Relaxed structures from a DFT study of a Si vacancy near the interface of SiO2 on Si(111)

They can include metastable forms and reference structures, such as a clean host or a free molecule. Learned potentials proposed many of the starting structures, and made any amorphous part.

A periodic cell (H12O170Si363, charge -1, net moment 1 μB), relaxed in HSE06:
545
Lattice="11.5491 13.3358 0 -11.5491 13.3358 0 -0.2515 0.7446 30.4363" pbc="T T T"
Si -2.011 3.618 0.562
Si -2.009 16.951 0.569
Si -0.112 0.277 0.702
Si 0.025 6.9 0.725
Si 3.749 6.929 0.727
Si -5.959 10.33 0.698
Si -1.97 10.257 0.678
Si 1.844 10.279 0.739
Si 5.597 10.33 0.699
Si -3.949 13.539 0.662
Si 7.603 13.54 0.661
Si -0.112 13.618 0.706
Si 0.021 20.232 0.729
Si 3.749 20.266 0.731
Si -1.971 23.59 0.684
Si 1.841 23.61 0.741
Si 1.951 3.452 0.754
Si -7.777 13.726 0.8
Si 3.773 13.73 0.8
Si 1.953 16.79 0.756
Si -5.88 16.931 0.838
Si 5.67 16.933 0.839
Si -3.936 20.187 0.846
Si -3.931 6.853 0.853
Si -0.094 2.503 1.446
Si -3.968 9.168 1.355
Si 7.583 9.164 1.361
Si -3.905 15.798 1.411
Si 7.645 15.799 1.409
Si 1.892 5.722 1.484
Si -1.938 5.802 1.486
Si -7.808 9.146 1.534
Si -0.064 9.135 1.495
Si 3.746 9.148 1.525
Si -9.705 12.519 1.454
Si -5.884 12.52 1.515
Si -2.013 12.472 1.478
Si 1.845 12.523 1.454
Si 5.667 12.522 1.513
Si 9.537 12.47 1.481
Si -0.092 15.842 1.455
Si -1.943 19.137 1.486
Si 1.891 19.058 1.489
Si -0.065 22.467 1.501
Si -5.892 19.154 1.581
Si 5.658 19.156 1.582
Si -7.734 15.837 1.769
Si 3.816 15.839 1.771
Si -0.087 2.492 3.823
Si -1.971 5.802 3.841
Si 1.862 5.777 3.848
Si -0.085 9.142 3.845
Si -3.948 9.159 3.757
Si 7.607 9.156 3.764
Si -9.713 12.496 3.825
Si -2.013 12.482 3.834
Si 1.838 12.5 3.825
Si 9.538 12.479 3.836
Si -3.913 15.806 3.798
Si -0.087 15.83 3.832
Si 7.638 15.807 3.796
Si -1.973 19.137 3.843
Si -7.794 9.144 3.882
Si 3.765 9.149 3.871
Si -5.872 12.494 3.867
Si 5.681 12.497 3.866
Si 1.861 19.111 3.854
Si -5.874 19.159 3.913
Si 5.674 19.159 3.914
Si -0.085 22.472 3.852
Si -7.769 15.823 4.056
Si 3.782 15.825 4.058
Si -3.917 4.699 4.602
Si -0.067 4.696 4.649
Si -2.028 8.042 4.595
Si 1.839 8.017 4.615
Si -5.849 8.058 4.641
Si 5.704 8.057 4.642
Si -7.8 11.379 4.642
Si -3.939 11.364 4.608
Si -0.083 11.375 4.614
Si 3.753 11.382 4.64
Si 7.612 11.363 4.61
Si -2.002 14.705 4.623
Si 9.548 14.704 4.619
Si -3.917 18.034 4.603
Si 1.831 21.344 4.639
Si -2.024 21.373 4.607
Si -0.083 24.706 4.618
Si 3.769 4.724 4.728
Si -9.735 14.698 4.668
Si -5.816 14.7 4.681
Si 1.816 14.701 4.673
Si 5.736 14.702 4.682
Si -0.068 18.034 4.657
Si 3.769 18.06 4.736
Si -3.922 4.709 6.962
Si -0.076 4.706 6.996
Si -2.024 8.045 6.965
Si 1.839 8.031 6.967
Si -5.856 8.053 6.997
Si 5.702 8.051 6.999
Si -7.797 11.374 7.001
Si -3.934 11.365 6.97
Si -0.091 11.377 6.972
Si 3.758 11.378 6.999
Si 7.618 11.362 6.973
Si -9.73 14.697 7.022
Si -5.836 14.697 7.022
Si -2.011 14.709 6.985
Si 1.821 14.699 7.027
Si 5.717 14.699 7.024
Si 9.543 14.705 6.98
Si -3.922 18.044 6.963
Si -0.078 18.041 7.006
Si -2.021 21.371 6.98
Si 1.82 21.352 7
Si -0.092 24.706 6.976
Si 3.767 4.718 7.053
Si 3.766 18.054 7.063
Si -0.103 0.246 7.797
Si -2.007 3.597 7.755
Si 1.837 3.592 7.79
Si -3.938 6.929 7.776
Si -0.091 6.939 7.752
Si 3.767 6.948 7.781
Si -5.86 10.273 7.777
Si -2.01 10.265 7.767
Si 1.825 10.254 7.753
Si 5.692 10.273 7.779
Si -7.784 13.598 7.791
Si -3.92 13.578 7.782
Si -0.105 13.587 7.797
Si 3.769 13.601 7.793
Si 7.634 13.577 7.78
Si -5.837 16.933 7.764
Si -2.008 16.936 7.763
Si 1.836 16.928 7.802
Si 5.715 16.934 7.769
Si -3.933 20.259 7.788
Si -0.109 20.255 7.812
Si 3.764 20.282 7.796
Si -2.009 23.593 7.775
Si 1.822 23.582 7.762
Si -2.007 3.606 10.104
Si 1.84 3.599 10.133
Si -3.941 6.936 10.143
Si -0.083 6.945 10.108
Si 3.767 6.937 10.124
Si 1.817 10.25 10.106
Si -5.861 10.276 10.132
Si -2.009 10.276 10.133
Si 5.693 10.27 10.135
Si -3.935 13.588 10.132
Si 7.623 13.58 10.13
Si -5.83 16.938 10.103
Si -2.015 16.944 10.112
Si 1.835 16.932 10.148
Si 5.721 16.936 10.113
Si 3.755 20.273 10.144
Si -2.011 23.597 10.142
Si 1.808 23.573 10.115
Si -7.788 13.602 10.155
Si -0.112 13.591 10.154
Si 3.767 13.604 10.157
Si 11.44 13.582 10.154
Si -0.131 20.239 10.191
Si -3.942 20.258 10.156
Si -0.097 2.488 10.888
Si -1.997 5.832 10.889
Si 1.839 5.829 10.895
Si -7.796 9.167 10.892
Si -3.929 9.169 10.916
Si -0.103 9.151 10.942
Si 3.752 9.161 10.88
Si -9.723 12.455 10.893
Si -5.857 12.488 10.939
Si 1.826 12.467 10.886
Si 5.698 12.486 10.938
Si -3.913 15.815 10.886
Si -0.106 15.828 10.903
Si 7.639 15.806 10.89
Si -7.758 15.855 10.885
Si 3.791 15.855 10.894
Si -5.873 19.144 10.916
Si 5.675 19.147 10.918
Si 1.833 19.153 10.934
Si -3.931 22.493 10.927
Si -2.036 12.487 10.966
Si 9.518 12.475 10.969
Si -2.062 19.122 11.017
Si -0.109 22.467 10.959
Si -0.085 2.494 13.229
Si -1.983 5.837 13.238
Si 1.838 5.833 13.247
Si 3.754 9.155 13.217
Si -9.733 12.443 13.238
Si 1.82 12.453 13.23
Si -3.914 15.837 13.223
Si -0.103 15.833 13.247
Si 7.658 15.804 13.237
Si -7.728 15.889 13.226
Si 3.808 15.884 13.24
Si 3.744 22.506 13.232
Si -0.115 9.148 13.319
Si -3.923 9.177 13.276
Si -5.864 12.49 13.302
Si -2.062 12.509 13.338
Si 5.697 12.49 13.303
Si 9.492 12.483 13.341
Si -5.87 19.103 13.267
Si 1.822 19.148 13.293
Si 5.662 19.138 13.276
Si -0.136 22.446 13.332
Si -3.934 22.489 13.287
Si -2.162 19.06 13.413
Si -9.659 14.716 13.82
Si 1.874 14.719 13.837
Si 5.674 8.02 13.943
Si -5.868 8.054 13.941
Si 7.646 18.04 13.934
Si -0.065 4.711 14.029
Si 1.849 8.048 14.039
Si 3.757 11.363 14.021
Si -5.818 14.739 13.999
Si 5.713 14.745 14.021
Si 1.85 21.375 14.044
Si -2.049 8.023 14.127
Si -7.793 11.374 14.054
Si -0.134 11.39 14.062
Si -2.008 14.749 14.115
Si 9.573 14.726 14.112
Si -0.121 18.045 14.061
Si -7.818 18.099 14.132
Si -2.074 21.306 14.137
Si -0.133 24.694 14.071
Si 7.579 11.348 14.185
Si -3.971 11.368 14.176
Si 3.738 18.072 14.185
Si -4.112 17.907 14.303
Si -9.567 14.708 16.098
Si 1.938 14.71 16.118
Si -3.823 4.678 16.247
Si -5.861 8.074 16.254
Si 5.7 8.056 16.256
Si -5.665 15.065 16.305
Si 0.065 4.734 16.379
Si 1.865 8.072 16.39
Si -0.179 11.399 16.418
Si 3.739 11.364 16.365
Si -7.767 11.477 16.408
Si 5.735 14.761 16.364
Si -0.028 18.085 16.403
Si 1.888 21.424 16.39
Si -0.19 24.682 16.427
Si -2.08 7.975 16.522
Si -1.94 14.788 16.507
Si 9.637 14.758 16.503
Si -7.603 18.147 16.538
Si -2.175 21.18 16.508
Si 7.551 11.338 16.604
Si -4.003 11.388 16.589
Si 3.78 18.091 16.625
Si -5.212 17.571 16.769
Si -11.437 13.628 17.037
Si 3.809 13.607 17.019
Si -7.588 13.79 16.979
Si 1.962 3.478 17.13
Si -4.103 6.814 17.145
Si 1.761 10.307 17.081
Si -3.943 13.717 17.144
Si 0.076 13.662 17.052
Si 5.823 16.997 17.146
Si -0.054 20.325 17.147
Si 1.799 23.673 17.087
Si -1.871 3.7 17.225
Si -0.041 6.956 17.158
Si 7.638 13.653 17.163
Si 1.82 16.81 17.159
Si -4.238 19.921 17.163
Si 3.842 7.1 17.273
Si -5.977 10.199 17.258
Si -2.066 10.205 17.29
Si 5.562 10.168 17.258
Si -1.929 17.047 17.321
Si 3.852 20.416 17.295
Si -2.094 23.431 17.295
H 3.749 13.641 18.498
H -7.695 13.818 18.457
O -5.124 17.393 18.467
O -10.959 13.805 18.614
O 0.553 13.817 18.634
O 1.626 2.994 18.698
O -4.648 6.488 18.695
O 1.645 10.326 18.714
O 1.562 16.34 18.737
O 1.624 23.61 18.719
O -4.131 13.872 18.778
O 7.442 13.866 18.788
O 6.144 17.231 18.758
O -4.589 19.942 18.805
O -1.792 3.931 18.867
O 4.124 7.461 18.89
O -6.261 9.869 18.875
O 5.249 9.864 18.871
O -2.007 9.987 18.937
O 4.135 20.816 18.901
O -2.01 23.257 18.947
O -1.697 17.207 18.956
Si 0.183 6.848 19.485
Si -10.298 14.978 19.514
Si 1.209 14.981 19.546
Si 0.209 20.159 19.463
Si -4.886 18.539 19.596
Si 6.568 18.529 19.639
H 1.23 5.868 19.847
Si 4.545 8.738 19.83
Si -6.968 8.753 19.838
H 1.25 19.149 19.777
O -1.27 6.29 20.042
O -1.228 19.615 20.044
O 0.617 8.306 20.107
Si 1.627 9.584 20.136
O -3.572 11.696 20.1
O 8.007 11.683 20.086
Si -3.518 13.304 20.139
Si -2.009 4.844 20.197
Si 8.048 13.289 20.15
Si -1.953 18.167 20.248
O 0.746 21.548 20.203
Si 1.663 22.908 20.153
O -2.003 13.807 20.326
O 9.555 13.814 20.33
O -8.984 14.414 20.264
O 2.542 14.429 20.275
O -3.603 4.937 20.438
Si -2.638 10.408 20.362
Si -2.636 23.713 20.364
O 3.154 9.218 20.506
O -3.547 18.255 20.456
O 3.2 22.586 20.524
O -6.166 18.576 20.616
O 0.161 1.922 20.672
O 0.137 15.257 20.716
O 5.324 18.72 20.673
O -3.538 9.258 21.045
O -5.981 8.489 21.118
O 5.535 8.498 21.115
O -3.552 22.588 21.06
O 1.13 10.671 21.214
O 1.142 23.974 21.232
O -1.482 10.74 21.415
O -4.335 13.83 21.394
O 7.211 13.804 21.398
Si -0.91 14.248 21.42
Si 10.679 14.244 21.397
O -1.467 24.056 21.404
O -1.416 4.172 21.521
O 4.771 14.714 21.548
O -6.768 14.73 21.557
O -1.355 17.546 21.592
Si -8.365 14.794 21.696
Si 3.174 14.792 21.705
O -0.152 12.921 21.935
H 1.363 20.63 21.916
O -0.122 26.242 21.895
Si 6.714 9.148 22.038
Si -4.805 9.15 22.042
Si -0.107 11.31 22.007
Si -0.101 24.632 22.006
O -8.824 16.289 22.127
O 2.726 16.286 22.153
Si -6.329 18.779 22.219
Si 5.198 18.845 22.282
Si -5.504 14.205 22.395
Si 6.04 14.204 22.389
O 1.422 6.792 22.554
O -5.228 10.598 22.622
O 6.316 10.607 22.616
O -1.541 15.128 22.63
O 10.07 15.119 22.623
O -4.905 19.395 22.647
O 1.304 20.005 22.641
O -4.9 6.078 22.68
O 3.964 6.379 22.688
O -8.89 13.773 22.846
O 3.951 19.775 22.77
Si -1.098 3.351 22.857
H 0.647 7.213 22.926
O 2.662 13.765 22.855
Si -1.096 16.675 22.906
O -6.405 17.396 23.053
O 5.126 17.437 23.074
O 0.441 3.471 23.233
O -5.959 12.951 23.272
O 5.599 12.966 23.295
O 0.439 16.697 23.31
O -4.399 8.383 23.429
O -4.941 15.302 23.419
O 6.602 15.335 23.379
O -4.452 21.706 23.425
Si 2.002 3.391 23.514
O 0.02 10.85 23.537
Si 2.007 16.704 23.549
O 0.013 24.205 23.545
Si 2.591 6.323 23.572
Si 2.545 19.651 23.603
Si -5.503 11.552 23.889
Si 6.051 11.553 23.889
Si -4.499 6.878 24.006
Si -4.526 20.193 23.983
O -1.85 3.986 24.123
O 2.482 4.801 24.07
Si 5.998 16.604 24.144
O 2.455 18.127 24.096
Si -5.55 16.587 24.152
O -1.845 17.312 24.17
Si -9.274 14.041 24.402
Si 2.295 14.03 24.417
O -3.104 6.307 24.627
O -9.206 15.631 24.649
O -3.134 19.636 24.619
O -10.793 13.602 24.67
O 0.776 13.596 24.692
O 2.395 15.614 24.676
O -6.728 11.05 24.805
O 4.83 11.037 24.804
O -4.324 17.374 24.811
O 7.23 17.387 24.8
Si 0.727 10.579 24.949
O 2.307 10.873 24.945
O -4.219 11.746 24.87
O 7.338 11.743 24.868
H -1.672 13.106 24.887
H 9.861 13.112 24.884
O 2.299 24.225 24.944
O 2.394 7.152 24.967
O -5.748 19.932 25.039
O 2.377 20.488 24.989
Si 0.718 23.926 24.958
Si -2.894 4.742 25.061
Si -2.905 18.081 25.075
O 5.826 19.966 25.057
O 0.595 9.014 25.272
O 0.581 22.373 25.305
O 3.33 13.23 25.361
O -8.237 13.251 25.353
O -6.532 16.191 25.37
O 5.037 16.184 25.37
Si 3.557 11.646 25.585
Si -8.003 11.666 25.582
Si -0.421 13.059 25.639
Si -0.433 26.406 25.63
O 0.015 11.537 26.037
O 0.01 24.893 26.042
Si 1.49 7.928 26.062
Si 1.463 21.266 26.069
Si -4.015 11.972 26.463
Si 7.537 11.974 26.46
O -2.449 4.63 26.612
O -2.474 17.982 26.632
Si -5.811 19.599 26.626
Si 5.745 19.607 26.638
O 7.511 13.539 26.849
O 0.364 7.135 26.944
O -2.612 11.297 26.909
O 8.939 11.304 26.916
O -4.034 13.536 26.854
O 10.973 13.974 26.95
Si -6.46 16.59 26.933
Si 5.094 16.59 26.932
O -0.568 13.951 26.965
O -5.75 18.042 27.037
O 5.8 18.045 27.029
O 0.34 20.467 26.95
O -4.497 7.017 27.174
O 2.487 8.579 27.161
O 3.763 11.427 27.177
O -7.788 11.452 27.174
O -4.512 20.366 27.157
O 2.467 21.905 27.175
O 4.37 6.795 27.263
O -5.187 11.254 27.278
O 6.363 11.254 27.271
O 4.375 20.136 27.271
O -7.91 16.656 27.613
O 3.643 16.654 27.61
O -5.631 15.463 27.724
O 5.925 15.47 27.731
O -0.611 3.149 27.82
O -0.91 9.372 27.786
O -3.064 15.738 27.823
O 8.493 15.736 27.815
O -0.62 16.479 27.801
O -0.919 22.708 27.8
Si -2.125 3.7 27.898
O -9.976 15.113 27.937
O 1.572 15.12 27.938
Si -2.131 17.038 27.901
Si 3.765 8.075 28.014
O -6.671 9.229 28.02
O 4.895 9.219 28.031
Si -6.541 10.832 28.006
Si 5.018 10.824 28.008
Si -4.25 14.683 27.969
Si 7.304 14.684 27.968
Si 3.755 21.414 28.015
Si -0.023 1.657 28.053
O -2.06 7.047 28.077
Si -0.624 7.786 28.061
Si -2.23 10.266 28.092
Si -0.025 14.994 28.053
O -2.079 20.387 28.085
Si -0.64 21.12 28.068
Si -2.238 23.604 28.098
O -3.478 22.57 28.247
Si -3.556 7.619 28.298
O -3.465 9.228 28.25
Si -3.575 20.961 28.29
Si -8.855 15.972 28.715
Si 2.695 15.976 28.714
O -2.331 4.423 29.337
O -2.321 17.754 29.346
O -0.451 1.071 29.495
O 0.014 7.616 29.528
O 3.376 7.684 29.52
O -2.07 11.086 29.469
O -6.496 11.338 29.528
O 5.068 11.339 29.527
O -4.248 14.072 29.461
O 7.311 14.074 29.459
O -0.452 14.422 29.5
O 0.002 20.944 29.533
O 3.381 21.023 29.526
O -2.08 24.423 29.477
O 1.991 3.813 29.599
O -8.039 14.912 29.639
O 3.51 14.916 29.638
O 1.994 17.154 29.6
O -4.237 7.218 29.688
H 1.608 10.988 29.684
O -4.259 20.559 29.68
H 1.605 24.316 29.686
H -6.291 17.686 29.795
H 5.257 17.688 29.796
